1. gas-phase reaction Si(OCH3)3(CH2CH2CH3) + SiH3NHSiH3 → Si(OCH3)2(N(SiH3)2)(CH2CH2CH3) + CH3OH, second reactant: a molecular model of an imide bridge; surface modeled: silicon nitride: PBE0-D3(BJ)//ωB97X-D3(BJ) (remark: not checked against measurements) enthalpy of reaction at 298 K 17.3 kJ mol⁻¹
2. gas-phase reaction Nb(N(CH3)2)5 → Nb(CH3NCH2)(N(CH3)2)3 + HN(CH3)2: ωB97M(2)//PBE0-D3(BJ) (remark: not checked against measurements) reaction enthalpy at 298 K 81.4 kJ mol⁻¹
3. gas-phase reaction WH2Cp2 → WCp2 + H2: r2SCAN-D4//PBE0-D3(BJ) (remark: not checked against measurements) reaction enthalpy at 298 K 175.6 kJ mol⁻¹
4. reaction of Zn(CH3)2 with HI to form Zn(CH3)I and CH4 in the gas phase: CCSD(T)//ωB97X-D3(BJ) enthalpy of reaction at 298 K -171.9 kJ mol⁻¹